[transition-state theory on HSE06-D3(BJ)//r2SCAN+rVV10] amorphous Al₂O₃ (7.2 OH/nm²) after the reaction Mo(C₆H₆)₂ → Mo(C₆H₆)* + C₆H₆, H2 adsorbed, 1.11 nm² of surface per supercell (remark: not checked against measurements; one patch of a glass that a learned potential made; the precursor's own reaction is doubtful; the slab has a lower form): Arrhenius activation energy of molecular desorption at 250 °C = 0.30 eV, decadic logarithm of the molecular desorption rate constant in s⁻¹ at 150 °C = 12.0, decadic logarithm of the molecular desorption rate constant in s⁻¹ at 250 °C = 12.7
[transition-state theory on optB88-vdW//r2SCAN+rVV10] amorphous SiO2 with 4.1 OH per nm², bis(2,4-dimethylpentadienyl)ruthenium adsorbed on a full inhibitor layer of bis(dimethylamino)dimethylsilane (bound by SiMe2(NMe2)2 + H* → SiC4H12N* + C2H7N; 2.1 per nm²), 1.45 nm² cell (remark: not checked against measurements; one patch of a glass that a learned potential made; the slab has a lower form; with estimated vibrations): Arrhenius activation energy of molecular desorption at 250 °C = 1.09 eV, decadic logarithm of the molecular desorption rate constant in s⁻¹ at 150 °C = 5.9, decadic logarithm of the molecular desorption rate constant in s⁻¹ at 250 °C = 8.5, decadic logarithm of the molecular desorption rate constant in s⁻¹ at 350 °C = 10.1
[transition-state theory on optB88-vdW//r2SCAN+rVV10] clean Ru(0001), HfCl4 adsorbed on a full inhibitor layer of 1,2,4-triazole (bound by triazole → C2H3N3*; 3.8 per nm²), 1.57 nm² of surface per supercell (remark: not checked against measurements; with estimated vibrations): Arrhenius activation energy of molecular desorption at 250 °C = 2.28 eV, decadic logarithm of the molecular desorption rate constant in s⁻¹ at 150 °C = -9.5, decadic logarithm of the molecular desorption rate constant in s⁻¹ at 250 °C = -4.3, decadic logarithm of the molecular desorption rate constant in s⁻¹ at 350 °C = -0.8
[transition-state theory on optB88-vdW//r2SCAN+rVV10] amorphous Si3N4 with 4.3 NH2 and 4.3 NH per nm², MoOF4 adsorbed on a full inhibitor layer of acetic acid (bound by AcOH + NH2* → C2H3O2* + NH3; 4.3 per nm²), less one molecule per cell,, 1.16 nm² cell (remark: not checked against measurements; one patch of a glass that a learned potential made; the slab has a lower form; with estimated vibrations): Arrhenius activation energy of molecular desorption at 400 °C = 1.22 eV, decadic logarithm of the molecular desorption rate constant in s⁻¹ at 250 °C = 5.2, decadic logarithm of the molecular desorption rate constant in s⁻¹ at 400 °C = 7.9, decadic logarithm of the molecular desorption rate constant in s⁻¹ at 550 °C = 9.5
[transition-state theory on r2SCAN+rVV10] clean W(110), tetrakis(dimethylamido)hafnium adsorbed on a full inhibitor layer of trimethylamine (bound by NMe3 → C3H8N* + ½ H2; 3.4 per nm²), 1.48 nm² of surface per supercell (remark: not checked against measurements; with estimated vibrations): Arrhenius activation energy of molecular desorption at 250 °C = 0.64 eV, base-10 logarithm of the Arrhenius A factor for non-dissociative desorption in s⁻¹ at 250 °C = 19.1, decadic logarithm of the molecular desorption rate constant in s⁻¹ at 150 °C = 11.4, decadic logarithm of the molecular desorption rate constant in s⁻¹ at 250 °C = 12.9
[transition-state theory on r2SCAN+rVV10] amorphous HfO₂ with 6.7 OH per 100 Å² of surface, tetrakis(dimethylamido)hafnium adsorbed on a full inhibitor layer of (dimethylamino)trimethylsilane (bound by SiMe3(NMe2) + H* → SiC3H9* + C2H7N; 2.5 per nm²), 1.19 nm² of surface per supercell (remark: not checked against measurements; one patch of a glass that a learned potential made; with estimated vibrations): Arrhenius activation energy of molecular desorption at 250 °C = 0.83 eV, base-10 logarithm of the Arrhenius A factor for non-dissociative desorption in s⁻¹ at 250 °C = 19.1, decadic logarithm of the molecular desorption rate constant in s⁻¹ at 150 °C = 9.2, decadic logarithm of the molecular desorption rate constant in s⁻¹ at 250 °C = 11.1, decadic logarithm of the molecular desorption rate constant in s⁻¹ at 350 °C = 12.4
[transition-state theory on rev-vdW-DF2//r2SCAN+rVV10] bare Mo(110), Mo(C6H6)2 adsorbed on a full inhibitor layer of acetic acid (bound by AcOH → C2H3O* + O* + ½ H2; 3.9 per nm²), 1.54 nm² cell (remark: not checked against measurements; a structure isn't fully relaxed; with estimated vibrations): Arrhenius activation energy of molecular desorption at 250 °C = 0.94 eV, decadic logarithm of the molecular desorption rate constant in s⁻¹ at 150 °C = 5.2, decadic logarithm of the molecular desorption rate constant in s⁻¹ at 250 °C = 7.3, decadic logarithm of the molecular desorption rate constant in s⁻¹ at 350 °C = 8.8